- Cu2CdSiTe4(110) (I-42m) covered by Cr2AlC(0001) (P63/mmc): r2SCAN+rVV10 (remark: this method failed a lab check: work of separation) work of separation 2.65 J/m²
- Fm-3m Ir2P(111) on P-3m1 ZrSe2(0001): r2SCAN+rVV10 shortest distance across 2.47 Å, interface dipole -0.28 eV
- MoIr3 on 3C-SiC(001): r2SCAN with HSE06 band edges (remark: this method failed its lab check) electron barrier 0.82 eV, hole barrier 1.40 eV
- vertical PtTeS/SnS2 heterostructure of monolayers: r2SCAN+rVV10 binding energy 13.61 meV/Å², spacing 3.289 Å, interface dipole 0.132 eV
- ScSn2 on AlGaSb2(001): r²SCAN interface energy -0.04 J/m²
- YB6(110) (Pm-3m) contact to CdSiAs2(101) (I-42d): r2SCAN+rVV10 with HSE06 band edges (remark: this method failed a lab check: a barrier's change between two metals on one substrate) electron barrier 1.06 eV, hole barrier 0.40 eV
- Sc2S3(001) (Fddd) covered by As2Te3(201) (C2/m): r2SCAN+rVV10 work of separation 0.33 J/m², shortest distance across 3.04 Å, interface dipole -0.37 eV
- AuSn(10-11) (P63/mmc) contact to MnO(100) (Fm-3m): r2SCAN+rVV10 with HSE06 band edges (remark: this method failed a lab check: a barrier's change between two metals on one substrate) electron barrier 1.56 eV, hole barrier 1.45 eV
- TiN(100) (Fm-3m) contact to ZrSe3(001) (P21/m): r2SCAN+rVV10 with HSE06 band edges (remark: this method failed a lab check: a barrier's change between two metals on one substrate) electron barrier 0.31 eV, hole barrier 0.63 eV
- ScIn3/3C-SiC(110): r²SCAN interface energy 1.73 J/m²
- Sb2Te3(0001) (R-3m) covered by LaSe(100) (Fm-3m): r2SCAN+rVV10 (remark: this method failed a lab check: work of separation) work of separation 0.78 J/m²
- GaAs(110) (F-43m) deposited on CuGaSe2(110) (I-42d): r2SCAN+rVV10 with dielectric-dependent hybrid r2SCAN band edges (remark: this method missed its lab check) conduction offset (film less substrate) 0.22 eV
- BaO2(001) (I4/mmm) covered by HfRu(110) (Pm-3m): r2SCAN+rVV10 (remark: this method failed a lab check: work of separation) work of separation 4.94 J/m²
- Mo(110) on a RuO2(101) substrate: r2SCAN+rVV10 (remark: this method failed its lab check) work of separation 4.57 J/m², work of adhesion (at most twice the metal's surface energy) 4.57 J/m², contact angle 69 degrees
- P-3c1 Mg4Ta2O9(0001) on R-3m Sr3P2O8(0001): r2SCAN+rVV10 work of separation 1.61 J/m², shortest distance across 2.35 Å, interface dipole 2.02 eV
- Al2O3–crystalline RuTc interface, with 2 O/nm² at the interface: r²SCAN (remark: a learned potential made the glass) work function of the parted electrode 5.124 eV, unrelaxed work of separation 1.592 J/m²